DFT results

[HSE06 with spin–orbit coupling] rhombohedral Bi4Te3Se3 (R3m), n-type carriers: peak relaxation-time-normalized power factor at 300 K = 2.2 ×10¹⁰ W/(m K² s), peak relaxation-time-normalized power factor at 600 K = 5.5 ×10¹⁰ W/(m K² s), peak relaxation-time-normalized power factor at 900 K = 12 ×10¹⁰ W/(m K² s)
[r2SCAN+rVV10] bilayer with PdS2 on top of GaSe: interface dipole potential step = 0.057 eV
[r2SCAN with spin–orbit coupling] tetragonal Ba4Bi2N (I4/mmm): MAE per unit volume = 0.080 MJ/m³, magnetocrystalline anisotropy energy = 0.13 meV per magnetic atom
[HSE06 hybrid DFT] CdIn2GeAs4 (I-42m), Ge vacancy: transition level ε(0/2+) measured from the VBM = 0.24 eV, transition level ε(0/2+) measured down from the CBM = 0.22 eV
[r2SCAN meta-GGA] CdP2O6 (C2/c), at 300 K: percentage of the inverse lifetime of heat-carrying phonons due to four-phonon collisions = 23, percentage of lattice thermal conductivity from wave-like tunnelling = 36
[r2SCAN with HSE06 band edges] rhombohedral BaSrO2 (R-3m), K_{Ba}: emission FWHM at 300 K for electron capture in charge state 0 = 0.50 eV
[r2SCAN+rVV10] tetragonal NpNBr (P4/nmm): formation enthalpy = -1.8 eV per atom
[r2SCAN with spin–orbit coupling] SrAg6F8 (R-3) (remark: The undoped crystal's own electrons and holes change the coefficient by 10 μV/K or more up to 10¹⁸ per cm³ at 600 K and up to 10¹⁹ at 900 K, and the second set's often at heavier doping and lower temperature too. Those values, of which some even have their sign reversed, hang on the gap, and on giving electrons and holes the same relaxation time. r2SCAN usually makes a gap too narrow. HSE06 gives these bands a gap of 2.39 eV; The holes are so heavy that they may hop rather than move in bands, which the calculation assumes): intrinsic Seebeck coefficient along the a axis at 600 K = -913 μV/K, intrinsic Seebeck coefficient along the c axis at 600 K = -928 μV/K
[r2SCAN meta-GGA] monoclinic Cu2Ge2AsP3 (C2): RMS atomic displacement (As, a axis, 298 K) = 0.091 angstrom, root-mean-square displacement of arsenic atoms along b at 298 K = 0.096 angstrom, square root of the c-axis mean-square displacement (MSD) of As at 298 K = 0.092 angstrom, RMS atomic displacement (P, a axis, 298 K) = 0.095 angstrom, root-mean-square displacement of phosphorus atoms along b at 298 K = 0.094 angstrom, square root of the c-axis mean-square displacement (MSD) of P at 298 K = 0.094 angstrom
[r2SCAN meta-GGA] monoclinic Ba2Ir2Si2B (C2/m): size of the Ir NMR quadrupolar coupling CQ = 178 MHz, maximum iridium nuclear quadrupole resonance (NQR) frequency = 88.8 MHz
[r2SCAN meta-GGA] hexagonal Sc3PtAuIn3 (P-6), 197Au Mössbauer spectrum: electric quadrupole splitting at the gold nucleus = 1.40 mm/s, electric field gradient Vzz at Au = 13.2 ×10²¹ V/m², gold electric field gradient (EFG) asymmetry parameter = 0.00
[r2SCAN meta-GGA] TlPbIrO4 (Imma): electric field gradient Vzz at Ir = -7.16 ×10²¹ V/m², iridium electric field gradient (EFG) asymmetry parameter = 0.41
[r2SCAN meta-GGA] tetragonal Sr2RuIrSi2 (P-4m2), 193Ir Mössbauer spectrum: electric quadrupole splitting at the iridium nucleus = 3.30 mm/s, electric field gradient Vzz at Ir = 21.4 ×10²¹ V/m², iridium electric field gradient (EFG) asymmetry parameter = 0.00
[r2SCAN meta-GGA] tetragonal TiHg2Cd (P4/mmm): size of the Hg NMR quadrupolar coupling CQ = 175 MHz, maximum mercury nuclear quadrupole resonance (NQR) frequency = 87.8 MHz
[r2SCAN+rVV10] CuTe(001) deposited on SiO2(110) (I-42d): shortest film–substrate distance = 3.24 angstrom, interfacial dipole energy = 0.08 eV
[r2SCAN meta-GGA] LaTi2Ir2 (I4/mmm), 193Ir Mössbauer spectrum: electric quadrupole splitting at the iridium nucleus = -3.88 mm/s, electric field gradient Vzz at Ir = -25.2 ×10²¹ V/m², iridium electric field gradient (EFG) asymmetry parameter = 0.00
[r2SCAN+rVV10 with HSE06 band edges] AlSb(110) deposited on Bi2In4S9(001) (remark: this method missed its lab check): conduction band offset ΔEc (positive if lower in Bi2In4S9) = 0.27 eV
[r2SCAN meta-GGA] Na3FeS3 (P21/c): antiferromagnetic ordering temperature = 29 K, minimum spin-wave velocity = 3.7 km s⁻¹
[r2SCAN meta-GGA] Ca6Al2O (C2/m): free-carrier plasma frequency = 0.79 eV, RMS Fermi velocity = 2.54 ×10⁵ m/s, ρ0 × λ = 229 ×10⁻¹⁶ Ω m², minimum unscreened plasma frequency = 0.71 eV, highest plasma frequency ωp in any direction = 0.91 eV, ρλ product along the best axis = 161 ×10⁻¹⁶ Ω m²
[r2SCAN+U] monoclinic NaSr3MoO6 (C2/c): valence-band hole effective mass at an angle of 13° to the reciprocal axis a* = 5.9 m_e, b-axis hole mass mh,b = 8.0 m_e, hole mass 13° off the c-axis = 9.4 m_e
[r2SCAN with HSE06 band edges] cubic Ge(SeO3)2 (Pa-3), O_{i}: transition level ε(+/2+) measured from the VBM = 0.61 eV
[r2SCAN with spin–orbit coupling] tetragonal V6MnFe (I4/mmm): μ_orb of Mn (spins ∥ c) = 0.008 μ_B, μ_orb of Fe (spins ∥ c) = 0.036 μ_B, Mn orbital moment for magnetization along the a axis = 0.008 μ_B, Fe orbital moment for magnetization along the a axis = 0.038 μ_B
[r2SCAN meta-GGA] amorphous Sr0.7Ga0.3O1.15/GaN insulator-semiconductor interface (remark: a learned potential made the glass): density ρ of the insulating film = 4.501 g cm⁻³, optical permittivity of the dielectric = 3.197
[r2SCAN with spin–orbit coupling] rhombohedral Sc3Co7Ga2 (R-3m): MAE per unit volume = -0.11 MJ/m³, magnetocrystalline anisotropy energy = -0.017 meV per magnetic atom
[r2SCAN meta-GGA] monoclinic Ca2Ir2Si2B (C2/m), 193Ir Mössbauer spectrum: electric quadrupole splitting at the iridium nucleus = 1.10 mm/s, electric field gradient Vzz at Ir = 6.29 ×10²¹ V/m², iridium electric field gradient (EFG) asymmetry parameter = 0.95
[r2SCAN meta-GGA] LaPd4Au (Cmmm), 197Au Mössbauer spectrum: electric quadrupole splitting at the gold nucleus = -3.20 mm/s, electric field gradient Vzz at Au = -27.3 ×10²¹ V/m², gold electric field gradient (EFG) asymmetry parameter = 0.81
[r2SCAN meta-GGA] monoclinic In4Ge (C2/m): E_hull = 129 meV per atom
[r2SCAN+U] monoclinic NiV(PO4)2 (P2_1/m): F_vib(600 K) = 7 meV per atom
[r2SCAN with spin–orbit coupling] VFe3Si4 (R3): MAE per unit volume = 0.12 MJ/m³, magnetocrystalline anisotropy energy = 0.023 meV per magnetic atom
[r2SCAN with HSE06 band edges] ZrP2O7 (Pnnm), Nb on Zr's site, in the growth that favours it most (remark: The perfect crystal gains by a distortion that a defect or a carrier set off in another calculation, so it is probably unstable at 0 K, and these numbers are for the undistorted form): formation energy ΔEf with the Fermi level at the center of the bandgap = -0.30 eV
[HSE06 hybrid DFT] amorphous Hf2Si2O5N2, Se on O's site, mean over sites (remark: this method missed its lab check in oxides; a learned potential made the glass; often inside a band): vertical charge transition level above the VBM, charge +1 to +2 = -0.40 eV, vertical charge transition level below the CBM, charge +1 to +2 = 4.75 eV
[r2SCAN meta-GGA] rhombohedral Ca2Rh3Au (R-3m), 197Au Mössbauer spectrum: electric quadrupole splitting at the gold nucleus = -3.47 mm/s, electric field gradient Vzz at Au = -32.7 ×10²¹ V/m², gold electric field gradient (EFG) asymmetry parameter = 0.00